Simulation summary

| Compound | Symmetry | Case | Functional | Remark | Result |
|---|---|---|---|---|---|
| one F atom replacing one O atom in amorphous Ga-Zn oxide (Ga:Zn atomic ratio 1:1) | - | O site, originally CN = 3 with r(O–Ga) = 1.83, 1.84 Å and r(O–Zn) = 1.98 Å | DD-PBE0 | a learned potential made the glass; not checked against measurements; one site in one model; one of its charges may have a lower form; includes a lasting rearrangement of the glass | charge-state transition level (1+/1−) under the CBM 0.34 eV |
| H_i in a-Al-Sn-Zn-O (Al:Sn:Zn = 1:2:4) | - | mean value over the sites | DFT-r2SCAN | a learned potential made the glass; not checked against measurements; the RPA puts such levels lower in energy; some of its traps are shallow in r2SCAN, and may ionise in a larger cell | charge-state transition level (1+/1−) under the CBM -0.46 eV |
| 2H-molybdenum disulfide | P63/mmc | interstitial C | DD-RSH-CAM | a lower state may be missing; this method missed its lab check | charge-state transition level (0/1−) under the CBM 0.64 eV |
| O_i in a-In-Ga-Zn-O (In:Ga:Zn = 2:1:1) | - | site whose relaxed q = 0 state is a peroxy group, bonds in Å: first O to Ga 2.05, In 2.49 and In 2.60, second O to In 2.15 and 2.21 | DFT-r2SCAN | a learned potential made the glass; not checked against measurements, and a related check on crystals missed; a single hole may be bound too weakly; one site in one model; a lower form of another sort isn't counted | charge-state transition level (1−/2−) under the CBM 1.12 eV; charge-state transition level (1−/2−) referenced to the VBM 0.13 eV |
| one Cl atom replacing one O atom in amorphous In-Ga oxide (In:Ga atomic ratio 2:1) | - | on a host O site, original nearest neighbours Ga (1.87 Å), Ga (1.89 Å), In (2.41 Å) and In (2.47 Å) | DFT-r2SCAN | a learned potential made the glass; not checked against measurements; one site in one model; one of its charges may have a lower form; includes a lasting rearrangement of the glass; in a larger cell the conduction band may take its electrons | charge-state transition level (1+/1−) under the CBM -0.95 eV |
| C on N's site beside a vacancy of N in free-standing monolayer h-BN | - | - | rev-vdW-DF2 | the conduction band edge is a weakly bound state; such values missed their lab check | charge-state transition level (1+/0) under the CBM 4.46 eV; charge-state transition level (0/1−) under the CBM 0.41 eV |
| H_i in a-In-Sn-Zn-O (In:Sn:Zn = 1:1:1) | - | sample average | DFT-r2SCAN | a learned potential made the glass; not checked against measurements; the RPA puts such levels lower in energy | energy below the CB edge at which the formation energies of the most stable +1 site and the most stable -1 site cross (hydride only for charge -1) -1.35 eV |
| self-trapped holes (a peroxide at charge +2) in amorphous InGaZnO4 (cooled at 3 K/ps) | - | on atoms within a few Å of an O site at the top of the valence band, originally bonded to Ga at 1.86 Å, Zn at 2.01 Å, Ga at 2.08 Å, Zn at 2.16 Å | HSE06 (relaxed in HSE06) | a learned potential made the glass; not checked against measurements, and a related check on crystals missed; one site in one model; includes a lasting rearrangement of the glass | charge-state transition level (2+/1+) under the CBM 1.21 eV; charge-state transition level (2+/1+) referenced to the VBM 1.40 eV |
| one N atom replacing one O atom in amorphous Ga-Zn oxide (Ga:Zn atomic ratio 2:1) | - | mean value over the sites | HSE06 (relaxed in HSE06) | a learned potential made the glass; not checked against measurements, and a related check on crystals missed | charge-state transition level (1+/0) under the CBM 1.50 eV; charge-state transition level (0/1−) under the CBM 1.41 eV; charge-state transition level (1+/1−) referenced to the VBM 1.66 eV; charge-state transition level (1+/0) referenced to the VBM 1.62 eV; charge-state transition level (0/1−) referenced to the VBM 1.70 eV |
| one N atom replacing one O atom in amorphous Ga-Zn oxide (Ga:Zn atomic ratio 5:1) | - | at an O site with original Ga–O bond lengths of 1.84, 1.86 and 2.01 Å | DD-PBE0 | a learned potential made the glass; not checked against measurements, and a related check on crystals missed; a single hole may be bound too weakly; one site in one model; may include the glass's own relaxation | charge-state transition level (0/1−) under the CBM 1.70 eV; charge-state transition level (0/1−) referenced to the VBM 3.18 eV |
| O-site vacancy in 5:1 In:Mg amorphous oxide (cation atomic ratio) | - | averaged over 11 sites with 3 In and 1 Mg around the O site | DFT-HSE06 | a learned potential made the glass; not checked against measurements; the RPA puts such levels lower in energy; leaves out sites that trap nothing; some of its traps are shallow in r2SCAN, and may ionise in a larger cell | charge-state transition level (2+/0) under the CBM -0.55 eV; position of the +2/0 charge-state transition below the conduction band bottom, once each charge state has taken any downhill hop -0.74 eV; +2/0 thermodynamic charge-state transition level below the conduction band minimum, one site for both charges -0.27 eV |
| O_i in a-In-Ga-Zn-O (In:Ga:Zn = 2:3:1) | - | site whose relaxed q = 0 state is a peroxy group, bonds in Å: first O to Ga 1.97, In 2.33 and In 2.57, second O to In 2.28 and 2.43 | HSE06 (relaxed in HSE06) | a learned potential made the glass; not checked against measurements, and a related check on crystals missed; one site in one model | charge-state transition level (0/1−) under the CBM 0.92 eV; charge-state transition level (1−/2−) under the CBM 1.55 eV; charge-state transition level (0/2−) referenced to the VBM 1.66 eV; charge-state transition level (0/1−) referenced to the VBM 1.98 eV; charge-state transition level (1−/2−) referenced to the VBM 1.35 eV |
| interstitial O in amorphous In-Zn oxide (In:Zn = 2:1) | - | at a site where it rests at charge 0 as a peroxide ion, with O bonded to In at 2.16 Å, In at 2.36 Å, In at 2.43 Å, In at 2.57 Å, and O bonded to In at 2.20 Å, In at 2.31 Å | DFT-r2SCAN | a learned potential made the glass; not checked against measurements, and a related check on crystals missed; the RPA puts such levels lower in energy; one site in one model; includes a lasting rearrangement of the glass | charge-state transition level (0/2−) under the CBM 0.52 eV |